DFT results

r²SCAN+rVV10//rev-vdW-DF2 gives the reaction Ru(tmm)(CO)3(g) + SiCl4(g) → Ru(s) + SiCl2(g) + 2 C2H2(g) + 3 CO(g) + 2 HCl(g) (tmm: trimethylenemethane) (remark: this method missed its lab check, putting depositions too far uphill) an electronic energy change of the reaction, ΔE of 10.90 eV, a ΔrG at 200 °C, pi = 1 bar for every gas of 5.87 eV, a ΔrG at 300 °C, pi = 1 bar for every gas of 4.94 eV and a ΔrG at 400 °C, pi = 1 bar for every gas of 4.02 eV.
optB88-vdW//rev-vdW-DF2 gives the reaction Rh(C2H4)2Cp(g) + 5/2 CH3CH(CH3)OH(g) → Rh(s) + 5/2 CH3C(CH3)O(g) + 9/2 C2H4(g) (remark: this method missed its lab check, putting depositions too far uphill) an electronic energy change of the reaction, ΔE of 1.79 eV, a ΔrG at 200 °C, pi = 1 bar for every gas of -1.50 eV, a ΔrG at 300 °C, pi = 1 bar for every gas of -2.11 eV and a ΔrG at 400 °C, pi = 1 bar for every gas of -2.71 eV.
rev-vdW-DF2 gives the reaction IrCp(CO)2(g) + 5/12 O2(g) → Ir(s) + 5/6 CpH(g) + 17/6 CO(g) (remark: this method missed its lab check, putting depositions too far uphill) an electronic energy change of the reaction, ΔE of 0.44 eV, a ΔrG at 200 °C, pi = 1 bar for every gas of -1.32 eV, a ΔrG at 300 °C, pi = 1 bar for every gas of -1.65 eV and a ΔrG at 400 °C, pi = 1 bar for every gas of -1.98 eV.
r²SCAN+rVV10//rev-vdW-DF2 gives the reaction TiBr4(g) + 5/2 [AlCl3]2(g) + 7/2 H2(g) → TiAl(s) + 4 AlBrCl2(g) + 7 HCl(g) (remark: this method missed its lab check, putting depositions too far uphill) an electronic energy change of the reaction, ΔE of 10.97 eV, a ΔrG at 200 °C, pi = 1 bar for every gas of 7.71 eV, a ΔrG at 300 °C, pi = 1 bar for every gas of 7.06 eV and a ΔrG at 400 °C, pi = 1 bar for every gas of 6.43 eV.
rev-vdW-DF2 gives WF6(g) + 10 SiH3Cl(g) → WSi2(s) + 5 SiCl2(g) + 3 SiF2(g) + 15 H2(g) (remark: this method missed its lab check, putting depositions too far uphill) an electronic energy change of the reaction, ΔE of 4.69 eV, a ΔrG at 200 °C, pi = 1 bar for every gas of -3.37 eV, a ΔrG at 300 °C, pi = 1 bar for every gas of -4.86 eV and a ΔrG at 400 °C, pi = 1 bar for every gas of -6.37 eV.
rev-vdW-DF2 gives the reaction MoO2I2(g) + 3/2 N2H4(g) → Mo(s) + 3/2 N2(g) + 2 H2O(g) + 2 HI(g) (remark: this method missed its lab check, putting depositions too far uphill) an electronic energy change of the reaction, ΔE of 0.26 eV, a ΔrG at 200 °C, pi = 1 bar for every gas of -2.08 eV, a ΔrG at 300 °C, pi = 1 bar for every gas of -2.49 eV and a ΔrG at 400 °C, pi = 1 bar for every gas of -2.89 eV.
RPBE//rev-vdW-DF2 predicts that the reaction Ni(iPr-amd)2(g) + 4 SiH3Cl(g) → NiSi2(s) + 2 CH3CH(CH3)NCCH2(g) + 2 SiCl2(g) + 2 CH3CN(g) + C2H2(g) + 10 H2(g) (iPr-amd: N,N'-diisopropylacetamidinate) (remark: this method missed its lab check, putting depositions too far uphill) has an electronic energy change of the reaction, ΔE of 8.14 eV, a ΔrG at 200 °C, pi = 1 bar for every gas of -1.55 eV, a ΔrG at 300 °C, pi = 1 bar for every gas of -3.24 eV and a ΔrG at 400 °C, pi = 1 bar for every gas of -4.94 eV.
optB88-vdW//rev-vdW-DF2 gives the reaction Sc(Me-amd)Cp2(g) + 3 AlH3(N(CH3)3)(g) → Al3Sc(s) + 12/5 CpH(g) + 3 N(CH3)3(g) + 2 HCN(g) + 29/5 H2(g) (Me-amd: N,N'-dimethylacetamidinate) (remark: this method missed its lab check, putting depositions too far uphill) an electronic energy change of the reaction, ΔE of 7.10 eV, a ΔrG at 200 °C, pi = 1 bar for every gas of 0.61 eV, a ΔrG at 300 °C, pi = 1 bar for every gas of -0.58 eV and a ΔrG at 400 °C, pi = 1 bar for every gas of -1.78 eV.
optB88-vdW//rev-vdW-DF2 gives the reaction 2 Co(Me-amd)2(g) + SiH2Cl2(g) → Co2Si(s) + 2 HMe-amd(g) + 2 CH3NCNCH3(g) + C2H4(g) + 2 HCl(g) (HMe-amd: N,N'-dimethylacetamidine, Me-amd: N,N'-dimethylacetamidinate) (remark: this method missed its lab check, putting depositions too far uphill) an electronic energy change of the reaction, ΔE of 1.33 eV, a ΔrG at 200 °C, pi = 1 bar for every gas of -1.45 eV, a ΔrG at 300 °C, pi = 1 bar for every gas of -1.99 eV and a ΔrG at 400 °C, pi = 1 bar for every gas of -2.53 eV.
rev-vdW-DF2 predicts that the reaction 5/3 WSi2(s) + W(CH3)6(g) → 10/3 SiC(s) + 8/3 WC(s) + 9 H2(g) (remark: this method missed its lab check, putting depositions too far uphill) has an electronic energy change of the reaction, ΔE of -2.71 eV, a ΔrG at 200 °C, pi = 1 bar for every gas of -8.37 eV, a ΔrG at 300 °C, pi = 1 bar for every gas of -9.20 eV and a ΔrG at 400 °C, pi = 1 bar for every gas of -10.04 eV.
optB88-vdW//rev-vdW-DF2 predicts that the reaction Rh(acac)(CO)2(g) + 1/2 [AlCl3]2(g) + 2 H2(g) → RhAl(s) + CH3CCC(CH3)O(g) + 2 CO(g) + 3 HCl(g) + H2O(g) (acac: acetylacetonate) (remark: this method missed its lab check, putting depositions too far uphill) has an electronic energy change of the reaction, ΔE of 5.03 eV, a ΔrG at 200 °C, pi = 1 bar for every gas of 2.18 eV, a ΔrG at 300 °C, pi = 1 bar for every gas of 1.61 eV and a ΔrG at 400 °C, pi = 1 bar for every gas of 1.05 eV.
rev-vdW-DF2 gives the reaction 4 RhAl(s) + [Al(N(CH3)2)3]2(g) → 6 AlN(s) + 4 Rh(s) + 3 C(s) + 9 CH4(g) (remark: this method missed its lab check, putting depositions too far uphill) an electronic energy change of the reaction, ΔE of -10.12 eV, a ΔrG at 200 °C, pi = 1 bar for every gas of -15.53 eV, a ΔrG at 300 °C, pi = 1 bar for every gas of -16.48 eV and a ΔrG at 400 °C, pi = 1 bar for every gas of -17.41 eV.
rev-vdW-DF2 predicts that the reaction Co(Me-amd)2(g) + 2/3 Si3H8(g) → CoSi2(s) + HMe-amd(g) + CH3NCNCH3(g) + 1/2 C2H4(g) + 8/3 H2(g) (HMe-amd: N,N'-dimethylacetamidine, Me-amd: N,N'-dimethylacetamidinate) (remark: this method missed its lab check, putting depositions too far uphill) has an electronic energy change of the reaction, ΔE of -1.50 eV, a ΔrG at 200 °C, pi = 1 bar for every gas of -3.55 eV, a ΔrG at 300 °C, pi = 1 bar for every gas of -3.94 eV and a ΔrG at 400 °C, pi = 1 bar for every gas of -4.33 eV.
RPBE//rev-vdW-DF2 gives the reaction Cu(hfac)(vtms)(g) + 3 [Al(CH3)2Cl]2(g) → CuAl2(s) + Al(hfac)(CH3)2(g) + 3 Al(CH3)Cl2(g) + vtms(g) + 7/3 CH3CCH(g) + 35/6 H2(g) (hfac: hexafluoroacetylacetonate, vtms: vinyltrimethylsilane, SiC5H12) (remark: this method missed its lab check, putting depositions too far uphill) an electronic energy change of the reaction, ΔE of 7.77 eV, a ΔrG at 200 °C, pi = 1 bar for every gas of 0.74 eV, a ΔrG at 300 °C, pi = 1 bar for every gas of -0.47 eV and a ΔrG at 400 °C, pi = 1 bar for every gas of -1.68 eV.
RPBE//rev-vdW-DF2 gives the reaction 58 TiAl(s) + Ti(CH3CH(CH3)O)4(g) → 29 TiAl2(s) + 14 TiH2(s) + 12 TiC(s) + 4 TiO(s) (remark: this method missed its lab check, putting depositions too far uphill) an electronic energy change of the reaction, ΔE of -27.07 eV, a ΔrG at 200 °C, pi = 1 bar for every gas of -25.35 eV, a ΔrG at 300 °C, pi = 1 bar for every gas of -24.49 eV and a ΔrG at 400 °C, pi = 1 bar for every gas of -23.67 eV.
RPBE//rev-vdW-DF2 gives the reaction 5 NiAl(s) + Ni(PF3)4(g) → 4 AlF3(s) + 3 Ni2P(s) + AlP(s) (remark: this method missed its lab check, putting depositions too far uphill) an electronic energy change of the reaction, ΔE of -14.41 eV, a ΔrG at 200 °C, pi = 1 bar for every gas of -12.73 eV, a ΔrG at 300 °C, pi = 1 bar for every gas of -12.39 eV and a ΔrG at 400 °C, pi = 1 bar for every gas of -12.05 eV.
r²SCAN+rVV10//rev-vdW-DF2 gives the reaction 3 [Al(N(CH3)2)3]2(g) + Ru(CO)4(g) → RuAl6(s) + 9 HN(CH3)2(g) + 9 CH3NCH2(g) + 4 CO(g) (remark: this method missed its lab check, putting depositions too far uphill) an electronic energy change of the reaction, ΔE of 22.11 eV, a ΔrG at 200 °C, pi = 1 bar for every gas of 6.65 eV, a ΔrG at 300 °C, pi = 1 bar for every gas of 3.69 eV and a ΔrG at 400 °C, pi = 1 bar for every gas of 0.75 eV.
RPBE//rev-vdW-DF2 gives the reaction Ru(EtCp)2(g) + Al(CH3)3(g) → RuAl(s) + 2.12 cyclo[C(CHCH3)CHCHCHCH](g) + 7/10 H2(g) + 2.16 CH4(g) (remark: this method missed its lab check, putting depositions too far uphill) an electronic energy change of the reaction, ΔE of -0.22 eV, a ΔrG at 200 °C, pi = 1 bar for every gas of -2.32 eV, a ΔrG at 300 °C, pi = 1 bar for every gas of -2.71 eV and a ΔrG at 400 °C, pi = 1 bar for every gas of -3.09 eV.
optB88-vdW//rev-vdW-DF2 gives the reaction MoH2Cp2(g) + 7 SiHCl3(g) → MoSi2(s) + 5 SiCl4(g) + 5 C2H2(g) + 4 H2(g) + HCl(g) (remark: this method missed its lab check, putting depositions too far uphill) an electronic energy change of the reaction, ΔE of 10.18 eV, a ΔrG at 200 °C, pi = 1 bar for every gas of 5.09 eV, a ΔrG at 300 °C, pi = 1 bar for every gas of 4.16 eV and a ΔrG at 400 °C, pi = 1 bar for every gas of 3.21 eV.
rev-vdW-DF2 gives the reaction Ti(N(CH3)2)3Cp(g) + 8 Al(CH3)2Cl(g) + 9/2 H2(g) → Al3Ti(s) + AlCp(g) + 4 Al(CH3)Cl2(g) + 3 CH3NCH2(g) + 12 CH4(g) (remark: this method missed its lab check, putting depositions too far uphill) an electronic energy change of the reaction, ΔE of -2.22 eV, a ΔrG at 200 °C, pi = 1 bar for every gas of -4.82 eV, a ΔrG at 300 °C, pi = 1 bar for every gas of -5.44 eV and a ΔrG at 400 °C, pi = 1 bar for every gas of -6.03 eV.
RPBE//rev-vdW-DF2 predicts that the reaction 2 Ru(acac)3(g) + 15 H2(g) + 3 SiH4(g) → Ru2Si3(s) + 15 C2H4(g) + 12 H2O(g) (acac: acetylacetonate) (remark: this method missed its lab check, putting depositions too far uphill) has an electronic energy change of the reaction, ΔE of -6.54 eV, a ΔrG at 200 °C, pi = 1 bar for every gas of -11.55 eV, a ΔrG at 300 °C, pi = 1 bar for every gas of -13.06 eV and a ΔrG at 400 °C, pi = 1 bar for every gas of -14.50 eV.
r²SCAN+rVV10//rev-vdW-DF2 predicts that the reaction NiCp(NO)(g) + 1/2 Si2Cl6(g) + 9/2 H2(g) → NiSi(s) + CpH(g) + 3 HCl(g) + NH3(g) + H2O(g) (remark: this method missed its lab check, putting depositions too far uphill) has an electronic energy change of the reaction, ΔE of -2.32 eV, a ΔrG at 200 °C, pi = 1 bar for every gas of -2.16 eV, a ΔrG at 300 °C, pi = 1 bar for every gas of -2.23 eV and a ΔrG at 400 °C, pi = 1 bar for every gas of -2.29 eV.
rev-vdW-DF2 gives the reaction TaF5(g) + H2(g) + NH3(g) → TaN(s) + 5 HF(g) (remark: this method missed its lab check, putting depositions too far uphill) an electronic energy change of the reaction, ΔE of 3.53 eV, a ΔrG at 200 °C, pi = 1 bar for every gas of 2.40 eV, a ΔrG at 300 °C, pi = 1 bar for every gas of 2.16 eV and a ΔrG at 400 °C, pi = 1 bar for every gas of 1.92 eV.
r²SCAN+rVV10//rev-vdW-DF2 predicts that the reaction 2 RuCl4(g) + 7 [Al(CH3)2Cl]2(g) → Ru2Al3(s) + 11 Al(CH3)Cl2(g) + 17 CH3(g) (remark: this method missed its lab check, putting depositions too far uphill) has an electronic energy change of the reaction, ΔE of 22.28 eV, a ΔrG at 200 °C, pi = 1 bar for every gas of 6.71 eV, a ΔrG at 300 °C, pi = 1 bar for every gas of 3.89 eV and a ΔrG at 400 °C, pi = 1 bar for every gas of 1.10 eV.